DFT results

pristine Cu(111), reaction Ru(tmm)(CO)3 → Ru(tmm)(CO)2* + CO* (Ru(tmm)(CO)3 = tricarbonyl(trimethylenemethane)ruthenium) at a full inhibitor layer of p-toluidine (bound by toluidine → C7H8N* + ½ H2; 4.0 per nm²), less one molecule per cell,, slab cell with a surface area of 1.48 nm² by r2SCAN+rVV10 (remark: the inhibitors move aside, over an unknown barrier) => atoms-in-molecules (AIM) charge of the reacting Cu atom at the transition state 0.12 e, atoms-in-molecules (AIM) charge of the reacting Ru atom at the transition state 0.73 e, atoms-in-molecules (AIM) charge of the reacting C atom at the transition state 0.72 e